Calculated properties

Formula; Space group; System; Functional; Result
Ru3Ir2NiAl2; P4/mmm; (110) surface, 5.8 Å film; HSE06; N(E) within ~0.2 eV of E_F 0.645 states/eV per atom
Cu2Al intermetallic; -; (10-10) thin film, film thickness ~11 Å, {211}-oriented with respect to the parent cubic axes; r2SCAN; N(E) within ~0.2 eV of E_F 0.317 states/eV per atom
Nb2Al3 intermetallic; C2/m, monoclinic; (001) facet, t_film = 14.3 Å; PBEsol; N(E) within ~0.2 eV of E_F 0.758 states/eV per atom
SrPd5Bi2; -; (001) film, about 12 Å thick (on the ordered crystal's own axes), with Sb for the outermost Bi; PBEsol; N(E) within ~0.2 eV of E_F 0.750 states/eV per atom
iron monosilicide; Pm-3m, cubic; -; PBEsol; "N(E) within ~0.2 eV of E_F 0.352 states/eV per atom; mean magnitude of the group velocity on the Fermi surface 1.800 10⁵ m/s"
Hf3ZrC4; P4/mmm; (110) surface, 4.6 Å film; r2SCAN; N(E) within ~0.2 eV of E_F 0.101 states/eV per atom
calcium aluminum nitride (Ca4Al2N); I4_1/amd, tetragonal; (110) facet, t_film = 5.1 Å; PBEsol; N(E) within ~0.2 eV of E_F 0.706 states/eV per atom
barium yttrium platinum phosphide (BaYPt2P2); P-3m1, trigonal; (11-20) facet, t_film = 10.3 Å; HSE06; N(E) within ~0.2 eV of E_F 0.318 states/eV per atom